formula & space group & case & functional & remark & result \\
\hline
wurtzite gallium mononitride & P6_3mc & S-on-N substitution paired with a Li-on-Ga substitution (S_N–Li_Ga), in its lowest form at each charge & HSE06 & not checked against measurements & lowest eigenvalue of the elastic dipole tensor in charge state 0 (positive for lattice expansion) 11.7 eV; median of the three elastic dipole tensor eigenvalues for the defect with charge 0 (positive when the crystal tends to expand) 15.7 eV; highest principal component of the elastic dipole tensor, P_max (charge state 0, positive for expansion of the host) 16.9 eV \\
3C-carborundum & - & Si monovacancy paired with a Te-on-Si substitution (V_Si–Te_Si), in the lowest form on its migration path & r2SCAN & depends on the cell's size; not checked against measurements & lowest eigenvalue of the elastic dipole tensor in charge state 0 (positive for lattice expansion) -28.0 eV; median of the three elastic dipole tensor eigenvalues for the defect with charge 0 (positive when the crystal tends to expand) 7.1 eV; highest principal component of the elastic dipole tensor, P_max (charge state 0, positive for expansion of the host) 13.5 eV \\
monoclinic hafnium(IV) oxide & P2_1/c & Ti-on-Hf substitution paired with a Ba-on-Hf substitution (Ti_Hf–Ba_Hf), in its lowest form at each charge & HSE06 & the supercell may bias an open shell's anisotropy; not checked against measurements & lowest principal elastic dipole moment at charge -3 and E_F = E_v (positive sign: defect expands the lattice) 16.9 eV; P_2 (principal elastic dipole components ordered P_1 ≤ P_2 ≤ P_3, positive = expansive), q = -3, E_F = E_VBM 22.1 eV; most positive principal value of the elastic dipole tensor for charge state -3, Fermi level pinned at the VBM (positive for an expansive defect) 43.9 eV \\
theta-tantalum(III) nitride & P-6m2 & Ta monovacancy paired with an Au-on-Ta substitution (V_Ta–Au_Ta), in the lowest form on its migration path & PBEsol & a rival form or path lies close; not checked against measurements & lowest principal elastic dipole moment (positive sign: defect expands the lattice) -17.5 eV; second-largest principal component of the elastic dipole tensor (positive if the defect expands the lattice) 5.7 eV; highest principal component of the elastic dipole tensor, P_max (positive for expansion of the host) 6.0 eV \\
θ-Al2O3 & C2/m & Hf on Al's site next to a vacancy of Al, in the lowest form on its migration path & PBEsol & a rival form or path lies close; not checked against measurements & lowest principal elastic dipole moment at charge -2 and E_F = E_v (positive sign: defect expands the lattice) 3.8 eV; P_2 (principal elastic dipole components ordered P_1 ≤ P_2 ≤ P_3, positive = expansive), q = -2, E_F = E_VBM 11.4 eV; most positive principal value of the elastic dipole tensor for charge state -2, Fermi level pinned at the VBM (positive for an expansive defect) 20.8 eV \\
beta-Si3N4 & P63/m & Hf on Si's site next to P on Si's site, in its lowest form at each charge & r2SCAN & not checked against measurements & lowest principal elastic dipole moment at charge -1 and E_F = E_v (positive sign: defect expands the lattice) 3.8 eV; P_2 (principal elastic dipole components ordered P_1 ≤ P_2 ≤ P_3, positive = expansive), q = -1, E_F = E_VBM 17.5 eV; most positive principal value of the elastic dipole tensor for charge state -1, Fermi level pinned at the VBM (positive for an expansive defect) 39.5 eV \\
cubic diamond (carbon) & - & Mo on a lattice site (Mo_C), in its lowest form at each charge & HSE06 & - & lowest principal elastic dipole moment at charge +1 and E_F = E_v (positive sign: defect expands the lattice) 36.1 eV; P_2 (principal elastic dipole components ordered P_1 ≤ P_2 ≤ P_3, positive = expansive), q = +1, E_F = E_VBM 36.1 eV; most positive principal value of the elastic dipole tensor for charge state +1, Fermi level pinned at the VBM (positive for an expansive defect) 50.3 eV \\
α-quartz SiO2 & P3221 & Mg on Si's site next to interstitial H, in its lowest form at each charge & r2SCAN & the supercell may bias an open shell's anisotropy; not checked against measurements & lowest eigenvalue of the elastic dipole tensor in charge state 0 (positive for lattice expansion) 0.0 eV; median of the three elastic dipole tensor eigenvalues for the defect with charge 0 (positive when the crystal tends to expand) 5.0 eV; highest principal component of the elastic dipole tensor, P_max (charge state 0, positive for expansion of the host) 10.7 eV \\